First-principles data

According to LAK ΔSCF on r2SCAN geometries, the O atom (of those within 4 Å) whose 1s level changes most at an O vacancy holding one H (charge +1) in amorphous In-Ga-Zn oxide (In:Ga:Zn = 2:1:1) (remark: not checked against measurements; a learned potential made the glass; without the cell's charged background, about 0.2 eV higher per unit of positive charge; some sites include a lasting rearrangement of the glass) has an O 1s ⟨ΔE_b⟩ over 24 sites (zero at the mean O binding energy of the film without defects) of 0.26 eV, a ΔBE(O 1s) relative to the O mean in the defect-free film (min of 24 sites) of -0.51 eV, an O 1s BE shift vs. the defect-free film's O mean (highest of 24 sites) of 0.84 eV and a mean core-level binding-energy shift ΔE_B of O 1s (5 sites bonded to 3 In and 1 Ga, zero at the O average of the defect-free film) of 0.48 eV.

At the PBEsol level, diffusion of the pair of substitutional Cl and a vacancy on Sc sites along the Σ5 (210)[001] symmetric tilt grain boundary in L12 Al3Sc (remark: not checked against measurements) shows a defect segregation energy, E_seg, from the Al3Sc bulk to the boundary (negative for attraction) of -1.57 eV.

At the HSE06-D3(BJ)//r2SCAN+rVV10 level, the reaction AsH3(g) → AsH2* + H* (dissociative adsorption; AsH2 goes to the Ga atom and H to the N atom) at two bonded surface atoms (bare Ga and bare N) on clean GaN(11-20) (1.14 nm² cell) (remark: not checked against measurements) shows an initial-state adsorption energy ΔE_ads (negative if energetically favourable) of -1.00 eV and a ΔE_rxn (separated reactants → product) of -1.96 eV.

According to r2SCAN, a missing Mo atom in molybdenum disilicide in I4/mmm, #139 (remark: this method missed its lab check on diffusion in compounds; a lower path may exist; uses lower magnetic states in which it wasn't relaxed; may not be converged with the cell's size) has a Q⊥c (formation plus migration), stoichiometric crystal at 300 °C of 8.25 eV and a c-axis diffusion activation energy Q, E_f + E_m, stoichiometric composition at 300 °C of 9.94 eV.